Computed values

When intermetallic Dy5NiPb3 (space group No. 193) is calculated with GGA-PBE, the energy of formation is -0.53 eV per atom.